Calculated properties

## NbNi4 (space group I4/m, No. 87), (121) slab, slab: large
RPBE results
adsorption energy of atomic hydrogen at the GGA-RPBE level: -0.58 eV
adsorption energy of atomic sulfur at the GGA-RPBE level: -2.14 eV
RPBE adsorption energy of H relative to that of S: 1.56 eV